Calculated properties

* A-type lanthanum sesquioxide, La-site Y, charge -1, spin 1/2, about Cs symmetry, nucleus: La with 7 O at 2.32 to 2.75 Å, 3.87 Å from the atom with the most spin: r2SCAN on HSE06 geometries (remark: hardly checked against measurements for such a metal; the defect's images may have set the spin's place; the orbital term is left out, and may be large; the isotropic part lacks core polarization) isotropic ¹³⁹La hyperfine coupling a 12.3 MHz, axial ¹³⁹La hyperfine coupling b (A∥ = a + 2b) 0.27 MHz